Simulation summary

r²SCAN predicts that Ru2TaTi (space group P4/mmm) (remark: doubtful) has a DOS near EF (about ±0.4 eV) of 0.685 states/eV per atom.
GGA-PBE gives C2N6NbTa2W5 (space group I4mm) a DOS near EF (about ±0.4 eV) of 0.400 states/eV per atom.
r²SCAN+rVV10 gives NbSi6Ta2 (space group C222) a DOS near EF (about ±0.4 eV) of 0.297 states/eV per atom.
GGA-PBE predicts that a substitutional cadmium impurity at the lithium site (CdLi) (next to 4 Ga and 4 Li) in AuGaLi2 (space group F-43m) (1 in every 16 substituted) has a DOS near EF (about ±0.4 eV) of 0.299 states/eV per atom.
WC predicts that Zr substituting for Nb (6-fold site) in Nb4InC3 (space group P63/mmc) (12.5% Zr) has a DOS near EF (about ±0.4 eV) of 0.263 states/eV per atom.
r²SCAN predicts that AsCdPd5 (space group P4/mmm) has a DOS near EF (about ±0.4 eV) of 0.336 states/eV per atom.
GGA-PBE gives a neutral As-on-C antisite in Ca3VCAs2 (space group P-6m2) (28-atom cell) a DOS near EF (about ±0.4 eV) of 0.653 states/eV per atom, a near-EF spin polarization of 16.12 %, a net μ_spin per cell of 6.89 μB and a largest local magnetic moment (spin contribution) of 1.319 μB.
GGA-PBE predicts that a neutral Al vacancy in Hf5Al2C3 (space group R-3m) (30-atom cell) has a DOS near EF (about ±0.4 eV) of 0.384 states/eV per atom.
GGA-PBE gives Sr4Bi3 (space group I-43d) (remark: doubtful: the average over energy may be far from the value at the Fermi level itself, and can even change the other way) a DOS near EF (about ±0.4 eV) of 0.556 states/eV per atom.
GGA-PBE gives a substitutional arsenic impurity at the carbon site (AsC) (site 5 of 6) in C2SiTa (space group P3m1) (1 in every 18 substituted) a DOS near EF (about ±0.4 eV) of 0.322 states/eV per atom.
GGA-PBE predicts that B substituting for C in HfMoC (space group P3m1) (1 in 9) has a DOS near EF (about ±0.4 eV) of 0.657 states/eV per atom.
GGA-PBE predicts that GeIrNi (space group P4/nmm) (remark: doubtful: the average over energy may be far from the value at the Fermi level itself, and can even change the other way) has a DOS near EF (about ±0.4 eV) of 0.848 states/eV per atom.